Computed values

Compound & Space group & Method & Remark & Formation energy per atom [eV atom⁻¹] \\
\hline
SnHgAsSb & #24 & HSE06 & doubtful: it includes the strain energy of another functional's geometry & 0.0 \\